First-principles data

RPBE//rev-vdW-DF2 gives the reaction Mo(CH2CHCHCH2)* → Mo* + CH2CHCHCH2* on Mo(110) (remark: this method puts whole depositions too far uphill) a reaction energy (each species adsorbed separately) of 0.00 eV.